Crystal & Space group & System & Functional & Remark & Result \\
\hline
gas-phase dissociative ionization e⁻ + Si(NHtBu) → Si + NHtBu⁺ (rearranged) + 2 e⁻ & - & - & CCSD(T)//ωB97X-D3(BJ) & not checked against measurements & thermodynamic threshold energy at 0 K 9.21 eV \\
free-standing (01-12)-cut membrane of corundum-structured Ga2O3 (R-3c) comprising 8 cationic layers & - & indexed on a 5.0 × 5.0 × 13.4 Å cell, with 1 H2O taken up on each face per 27 Å² cell & r²SCAN+rVV10 & not checked against measurements & mean cation Bader charge QB in cation layer 1 from the surface, averaged over the upper and lower faces 1.95 e; mean cation Bader charge QB in cation layer 2 from the surface, averaged over the upper and lower faces 1.96 e; mean cation Bader charge QB in cation layer 3 from the surface, averaged over the upper and lower faces 1.98 e; mean cation Bader charge QB in cation layer 4 from the surface, averaged over the upper and lower faces 1.98 e \\
Ni(CH3N(CH3)CH2C(CH3)O)/NiSi(111) (Ni/Si-terminated) & - & - & optB88-vdW//rev-vdW-DF2 & the same calculation in rev-vdW-DF2 missed its lab check & formation energy E_f with respect to solid nickel and gaseous CH4, H2O, NH3 and H2 2.36 eV \\
gaseous SnF4(OH2) & - & name: aquatetrafluorotin & ωB97M-V//ωB97X-D3(BJ) & DFT may falsely share the charge between the ion's pieces & change in cation energy upon optimization from the neutral structure to loosely bound fragments -1.91 eV \\
electron-impact ion-pair formation from gas-phase Si(SiH3)F yielding SiF⁺ and SiH3⁻ & - & - & B2GP-PLYP-D3(BJ)//ωB97X-D3(BJ) & not checked against measurements & thermodynamic threshold energy at 0 K 8.43 eV \\
SnCl4 adsorbed on the clean Si-Co-Si-terminated CoSi2(111) surface & - & coverage 0.91 per nm², reacted: split into SnCl2 (on Co and Si) and 2 × Cl (on Co and Si), 2 Sn-Cl bonds opened & r²SCAN+rVV10 & not checked against measurements; other products may be lower & E_ads for reactive adsorption from the gas phase (negative if exothermic) -3.29 eV \\
Ag & Fm-3m, cubic & free-standing 0.41 nm thick (100) film, 2 atomic layers, 300 K, current along [011] & PBEsol + non-self-consistent spin-orbit coupling on rescaled r²SCAN geometries & not checked against measurements & width-normalized ballistic conductance 5.42 G₀/nm; ballistic conductance normalised to cross-sectional area 1.04 ×10¹⁵ S/m²; area-normalized ballistic conductance relative to bulk 1.12; conductivity relative to bulk at the same constant relaxation time 1.10 \\
SiGe (F-43m) with Ga on 3.12% of the Si sites (7.3×10²⁰ cm⁻³) & - & ordered alloy, periodic array of neutral dopants, at the undoped r2SCAN lattice, no spin-orbit coupling & LAK on r²SCAN geometries & the same calculation in HSE06 missed its lab check & calculated band gap change of the undoped host at the same hole concentration in a jellium background 0.015 eV; Drude effective mass of the pure host with as many valence-band holes on a homogeneous negative background 0.335 m_0; unscreened free-carrier plasma energy of the dopant-free host under p-type jellium doping to the same carrier concentration 1.74 eV \\
gaseous In(CH2tBu)Cl2 & - & name: dichloro(neopentyl)indium & ωB97M-V//ωB97X-D3(BJ) & - & In-centred 5p character of the orbital holding the additional electron in the structurally relaxed anion 34 %; In-centred 5s character of the orbital holding the additional electron in the structurally relaxed anion 29 %; Cl-centred 3p character of the orbital holding the additional electron in the structurally relaxed anion 14 %; C-centred 2p character of the orbital holding the additional electron in the structurally relaxed anion 12 %; fraction of the excess-electron orbital not spanned by the occupied free-atom shells at the anion equilibrium geometry 6 %; RMS radius of the excess-electron orbital in the relaxed anion 2.2 Å \\
amorphous phase of In-Ga-Zn-O with 1:3:2 cation stoichiometry & - & Ga atom (bonded to 5 O; 3.73 Å from the defect) at an O vacancy holding one H (charge +1; as H on metal; the missing O was bonded to 2 In, 1 Ga and 1 Zn; nearest metals In at 2.1 Å, In at 2.2 Å, Ga at 2.2 Å, Zn at 2.6 Å and Zn at 3.6 Å) & LAK on r²SCAN geometries & such values missed their lab check; a learned potential made the glass & ⁷¹Ga quadrupole coupling constant (C_Q) 16.9 MHz \\
bond-breaking step that turns adsorbed CH3CH2CH2 into adsorbed CH3CHCH2 plus hydrogen adatom on Al/Ni-terminated NiAl(110) & - & - & rev-vdW-DF2 & this method missed its lab check & ETS − EIS, with the adsorbed reactant as initial state 0.67 eV \\
InGaZnO4 in a low-density amorphous state at 5.53 g/cm³ & - & Ga atom (bonded to 4 O; 3.88 Å from the defect) at an O vacancy holding two H (charge 0; as two H on metals; the missing O was bonded to 3 In and 1 Ga; nearest metals Ga at 1.9 Å, In at 2.3 Å, In at 2.4 Å, In at 2.8 Å and In at 3.6 Å) & r²SCAN & such values missed their lab check; a learned potential made the glass; includes a lasting rearrangement of the glass & ⁷¹Ga quadrupole coupling constant (C_Q) 21.0 MHz; asymmetry parameter η of the electric field gradient tensor 0.75 \\
4H-SiC & - & substitutional Os on the Si site, on the quasi-cubic site of Si, net spin 1 μB at charge +1 and 0 μB at charge 0, in a metastable form at charge 0 & HISS & - & ΔQ (+1/0) 0.55 amu^½ Å; maximum atomic displacement between charge states +1 and 0 0.04 Å \\
β-Si3N4 & - & substitutional Mn on the Si site, charge -1, spin 2, about Cs symmetry, nucleus: N with 2 Si at 1.67 Å and 1 Mn at 1.93 Å, 1.93 Å from the atom with the most spin, mean of 2 alike & HSE & - & ¹⁴N HFC principal value Aii (lowest in magnitude) 1.10 MHz; nitrogen-14 hyperfine interaction tensor eigenvalue with the middle absolute value 1.82 MHz; ¹⁴N hyperfine A-tensor eigenvalue with the largest absolute value 3.81 MHz; core polarisation term of the ¹⁴N isotropic HFCC -0.53 MHz \\
amorphous Al2O3 on an amorphous InGaZn4O7 substrate & - & O atom (bonded to 1 H at 0.97 Å and 2 Al at 1.87 to 1.88 Å; bonded to the added H; 2.7 Å into the amorphous Al2O3 from the interface) at an O vacancy with added 2 H (charge +4; 1.6 Å into the amorphous Al2O3 from the interface) in a stack & HSE & one small model of the interface; includes a wider rearrangement of the stack; atoms move off their sites; the passivant doesn't stay bonded at the defect & net charge on O from ground-state IAO population analysis -0.78 e \\
the reaction cyclo[CH(Si)CHCHCHCH]* → (Cp)* + Si* on Ni-terminated δ-Ni2Si(100) (axes b < a < c) & - & - & RPBE//rev-vdW-DF2 & - & ETS − EIS, with the adsorbed reactant as initial state 0.62 eV \\
bare TiSi2 (C54) (001) & - & reaction HfCpCl3 → HfCl3* + C5H5* (HfCpCl3 = trichloro(cyclopentadienyl)hafnium), 1.57 nm² cell, gas at 10 Pa & transition-state theory on rev-vdW-DF2//r²SCAN+rVV10 & this method missed its lab check on sticking probabilities; a higher saddle may lie on the way; includes a rearrangement of the surface; other bonds change too; the product can fall back, so it assumes a further step that takes 1 s; the slab has a lower form; with estimated vibrations & log10 of the net rate per site in s⁻¹ at 150 °C, ignoring competing reactions 3.4; log10 of the net rate per site in s⁻¹ at 250 °C, ignoring competing reactions 2.9; log10 of the net rate per site in s⁻¹ at 350 °C, ignoring competing reactions 2.5; log10 of the net rate per site in s⁻¹ at 450 °C, ignoring competing reactions 2.3 \\
Nb5N6 & P6_3/mcm, hexagonal & r2SCAN structure & r²SCAN with spin–orbit coupling & - & (ρ₀λ)_a, constant mean free path 21.1 ×10⁻¹⁶ Ω m²; resistivity–mean free path product for transport along c, constant-λ approximation 15.1 ×10⁻¹⁶ Ω m²; resistivity-mean free path product ρλ in the constant-λ approximation (from the orientationally averaged conductivity) 18.6 ×10⁻¹⁶ Ω m² \\
diamond-cubic Ge & Fd-3m, cubic & As substitutional, in its lowest form at each charge & DD-r²SCAN & - & relaxation volume in charge state +1 with the Fermi level at the valence band maximum 2.6 Å³; relaxation volume in charge state +1 with the Fermi level at the conduction band minimum 10.3 Å³; gradient of formation energy against tensile biaxial strain, (001) plane, charge +1, p-type limit (EF at VBM) -15 meV/%; strain coefficient of the formation energy for uniaxial stress along [110], tension positive, charge state q = +1, EF = VBM -8 meV/% \\
amorphous phase of In-Ga-Zn-O with 5:1:6 cation stoichiometry & - & Zn atom (bonded to 5 O; 3.66 Å from the defect) at an O vacancy holding two H (charge 0; as two H on metals; the missing O was bonded to 1 In, 1 Ga and 1 Zn; nearest metals Zn at 1.9 Å, Ga at 1.9 Å, In at 2.3 Å, Zn at 3.4 Å and Zn at 3.5 Å) & LAK on r²SCAN geometries & such values missed their lab check; a learned potential made the glass & electric quadrupole interaction constant C_Q(⁶⁷Zn) -24.7 MHz \\
W & Im-3m, cubic & randomly placed interstitial O atoms, 6.0 per 100 lattice sites & GGA-PBEsol & - & typical spacing from one oxygen atom to the closest other oxygen atom 3.69 Å; typical shortest O–W distance for each O atom 1.96 Å; typical spacing from one tungsten atom to the closest other tungsten atom 2.66 Å \\
amorphous phase of In-Ga-Zn-O with 2:3:1 cation stoichiometry & - & O atom (bonded to 1 In and 2 Ga; 2.95 Å from the defect) at interstitial H (charge -1; as a hydroxyl; nearest metals Zn at 2.5 Å, Ga at 2.6 Å, In at 2.8 Å, In at 2.9 Å and In at 3.0 Å) & LAK on r²SCAN geometries & such values missed their lab check; a learned potential made the glass; metals trap two of the electrons, and in HSE06 such forms are almost never as stable as charge +1; includes a lasting rearrangement of the glass & ¹⁷O quadrupole coupling constant (C_Q) 4.39 MHz \\
amorphous In-Ga-Zn oxide (In:Ga:Zn = 2:1:2) & - & In atom (bonded to 6 O; to 4 O without the defect; 3.13 Å from the defect) at an O vacancy (charge +2; the missing O was bonded to 1 In, 1 Ga and 1 Zn; nearest metals Zn at 2.3 Å, Ga at 2.7 Å, In at 3.0 Å, In at 3.1 Å and Ga at 3.4 Å) & r²SCAN & not checked against measurements; a learned potential made the glass; without the cell's charged background, about 0.2 eV higher per unit of positive charge; with the core hole its sign may differ & initial-state ΔBE(In 1s) vs. the In mean in the defect-free film -0.48 eV; initial-state chemical shift of the In 1s XPS binding energy from the same atom's defect-free value -0.51 eV \\
antipolar orthorhombic (Pbca) HfO2 with Y on 12.5% of the cation sites, Ce on 6.25% of the cation sites and compensating vacancies on 3.12% of the O sites & - & stress-free, one quasi-random Hf26Y4Ce2O62 cell & HSE06 on r²SCAN+rVV10 geometries & not checked against measurements; the polar phase is strongly distorted & ΔE relative to the polar Pca2_1 phase -1.3 meV per formula unit \\